Formula & Case & Functional & Remark & Result \\
\hline
adsorbate-free Ir (111) facet & C atom (bonded to 3 F and C) of intact adsorbed CF3COOH, coverage = 0.98/nm2 & RPBE ΔSCF on r²SCAN+rVV10 geometries & not checked against measurements & core-level C 1s binding-energy shift (relative to C bonded to 3 F and C in gaseous CF3COOH, after adding the adsorbate-free surface's work function) -2.61 eV \\
bare (001) surface of monoclinic HfO$_2$ & C atom (in CH3; bonded to 3 H, and to Hf of the surface) of reacted AlMe3 (split into C2H6Al (on Hf and O) and CH3 (on Hf)), coverage = 0.95/nm2 & HSE06 ΔSCF on r²SCAN+rVV10 geometries & not checked against measurements; the surface is metastable, as it has a lower form; other products may be lower & core-level C 1s binding-energy shift (relative to C bonded to 3 H and Al in gaseous AlMe3) -1.18 eV \\
amorphous SiO2 with 4.1 OH per nm² & C atom (in CH3Ga; bonded to 3 H and Ga) of the adsorbed product of the step O-H* + O-GaMe2* → (O)2GaMe* + CH4 (earlier: GaMe3 binds at O-H and loses Me as CH4), coverage 0.69 per nm² & HSE06 ΔSCF on r²SCAN+rVV10 geometries & not checked against measurements; one small patch, and a learned potential made the glass; the surface is metastable, as it has a lower form; the product may have lower forms & core-level C 1s binding-energy shift (relative to C bonded to 3 H and Ga in gaseous GaMe3) 0.80 eV \\
bare a-InGaZnO$_4$ surface & C atom (bonded to F and 2 C, and to Zn of the surface) of intact adsorbed hexafluorobutadiene, coverage = 0.86/nm2 & PBEsol ΔSCF on r²SCAN+rVV10 geometries & not checked against measurements; one small patch, and a learned potential made the glass; a bond of the surface opens & core-level C 1s binding-energy shift (relative to C bonded to 2 C and F in gaseous C4F6) -2.03 eV \\